[DFT (PBEsol)] MgZnCdSnSe4 (I-4): harmonic mean of the directional hole effective masses = 0.975 m_0
[DFT (r2SCAN)] ZnLuNO (Pmma): harmonic mean of the directional hole effective masses = 0.694 m_0